Calculated properties

LDA run on monoclinic SnSi3Ge2C2 in Cm, #8 (remark: doubtful: it includes the strain energy of another functional's geometry) finished: formation energy referenced to the Cm phases of SnSi3Ge4 and SnSi3C4 = 39.08 meV/atom